First-principles data

InGaZnO$_{4}$ (amorphous, low density, 5.24 g/cm³), Ga atom (bonded to 4 O; 3.57 Å from the defect) at an O vacancy (charge +2; the missing O was bonded to 1 In, 1 Ga and 1 Zn; nearest metals In at 2.2 Å, Zn at 2.7 Å, Ga at 2.8 Å, Zn at 3.0 Å and Zn at 3.2 Å); HSE06 on r2SCAN geometries (remark: such values missed their lab check; a learned potential made the glass); ⁷¹Ga NMR quadrupolar coupling parameter C_Q: -18.0 MHz